Simulation summary

PBEsol predicts that RuGa2 (space group Fddd) (at 6 GPa) has a V/N of 13.5 Å^3/atom. r²SCAN gives tetragonal CsRbGeCl4 (space group I4mm, tetragonal) a V/N of 33.0 Å^3/atom.